Simulation summary

Formula & Symmetry & System & Method & Remark & Result & experiment \\
\hline
Y6Co2Zn & Immm & Fe dopant on a Co site (Fe_Co) (9-fold site), 1/8 substitution & AM05 & - & average DOS within approximately ±0.4 eV of the Fermi level 1.107 states/eV per atom; electron spin polarization in an energy window around EF -6.09 %; total spin moment ms of the cell 1.77 Bohr magnetons; maximum site-projected spin moment 1.445 Bohr magnetons & - \\
Sb2Te2Se & Cm & - & HSE06+D3(BJ) & doubtful: it includes the strain energy of another functional's geometry & E_mix (ref. Sb2Te3 and Sb2Se3, both R-3m) 11.87 meV atom⁻¹ & - \\
HfSeTe & F-43m & (100) surface, thickness t = 9.7 Å & GGA-PBEsol & - & WF 4.9 eV & - \\
Pt6Pd5Ga & Immm & (001) surface, 17.5 Å film & PET-OMat-S (machine-learned potential) & - & surface energy σ 1.7 J m-2 & - \\
IrIn2O6 & P4_2/mnm & (001) surface, thickness t = 4.9 Å & GGA-PBEsol & - & net magnetization 0.0 Bohr magnetons per atom & - \\
LaCoNiAs2 & - & (100) film, about 8 Å thick & BLYP+U+SOC & - & WF 3.6 eV & - \\
H2MoO3Cl2 & Pmn2_1 & Ta dopant on a Mo site (Ta_Mo), 1/4 substitution & GW (G₀W₀@r²SCAN) & - & calculated gap between the highest occupied and lowest unoccupied levels 2.405 eV & - \\
LaAgSb2 & P4/nmm & neutral Sb vacancy (V_Sb) (8-fold site), supercell size: 32 atoms & rev-vdW-DF2 & doubtful & average DOS within approximately ±0.4 eV of the Fermi level 0.293 states/eV per atom & - \\
L12 Pd3Fe & Pm-3m & - & GGA-PBEsol & - & average DOS within approximately ±0.4 eV of the Fermi level 1.026 states/eV per atom; electron spin polarization in an energy window around EF -50.70 %; maximum site-projected spin moment 3.329 Bohr magnetons & ordered moment = 2.72 μB (Cu3Au type, for Fe, ordered state) \\
PtPd5Ag4 & P4/mmm & neutral Pt-on-Ag antisite (site 2 of 2), 40-atom cell & r²SCAN & - & average DOS within approximately ±0.4 eV of the Fermi level 0.810 states/eV per atom & - \\
ordered TiBr2.5I0.5 & Amm2 & - & PBEsol+DMFT & - & largest persistent d-electron local moment in the paramagnet 0.586 Bohr magnetons; largest instantaneous d-electron local moment 1.482 Bohr magnetons; QP mass enhancement 1.673 & - \\
Cu2MoBr6 & R-3 & - & r²SCAN+rVV10 & - & calculated energy band gap 0.0 eV & - \\